Calculated properties

According to GGA-PBEsol, a (110)-oriented surface of Fe-Co-Pt-Ni compound FeCo2Pt5Ni2 [P2/m] (9.2 Å film) has a work function of 5.1 eV.

At the SevenNet-0 (machine-learned potential) level, As_{Se} (site 9 of 10) in tantalum titanium tin selenide TaTi2Sn2Se10 [P3m1] (1 in 30) (remark: doubtful: it includes the strain energy of another functional's geometry) shows a substitution energy of 0.7 eV.

According to mBEEF, Ge_{Si} in cobalt silicide Co3Si [P63/mmc] (1 in 6) has a density of states within about 0.4 eV of the Fermi level of 0.888 states/eV per atom.

At the HSE level, Al2AsBP2 [I-4m2] shows a mean electron effective mass of 0.34 electron masses.

At the r²SCAN level, Ta2NbSe3 [R32] shows a volume of 18 Å³ per atom.

According to DFT-LDA, the Ta-Sn compound TaSn2 [P6222] has a calculated band gap of 0.0 eV.

At the HSE level, Cd_{In} (site 2 of 3) in ordered In0.5Ga0.25Al0.25Sb [P-4m2] (1 in 8) (remark: doubtful: it includes the strain energy of another functional's geometry) shows a substitution energy of 0.8 eV.

According to HSE, the ordered PdGe0.5Si0.5 (100) surface [P21] (9.8 Å film) (remark: doubtful: it includes the strain energy of another functional's geometry) has a surface energy of 0.7 J/m².

According to r²SCAN, a (100)-oriented surface of mercury thallium sulfide HgTl4S2 [P-1] (15.5 Å film) has an electron affinity of 3.1 eV.

At the PBEsol+DMFT level, Ni_{In} in Ge2In2O7 [Fd-3m] (1 in 8) shows a largest lasting moment of a d shell in the paramagnet of 2.835 μB and a largest instantaneous moment of a d shell of 2.862 μB.

According to HSEsol, Ge_{Al} (8-fold site) in Mn-Ir-Al compound MnIr2Al3 [P4/mmm] (1 in 12) has a density of states within about 0.4 eV of the Fermi level of 0.219 states/eV per atom, a spin polarisation near the Fermi level of -47.55 %, a net spin moment of the cell of 12.02 μB and a largest spin moment on one atom of 3.516 μB.

At the DFT-LDA level, ordered Mg0.5Cd0.5HfTiO5 [Cm] (remark: doubtful: it includes the strain energy of another functional's geometry) shows a formation energy of -3.2 eV per atom.

According to sX-LDA, Li2O4W(IV) has a calculated smallest direct gap of 5.042 eV.

At the DFT-LDA level, Sb_{i}^{×} in calcium copper antimonide CaCu6Sb4 [P3] (33-atom cell) shows a density of states within about 0.4 eV of the Fermi level of 0.376 states/eV per atom.

According to MS-B86bl, a (111) film of VRu3 (about 9 Å thick) has a work function of 4.6 eV.

At the GGA-PBEsol level, Ga substituting for Si in TaMn2Si [Fm-3m] (1 in 8) shows a substitution energy of 1.0 eV.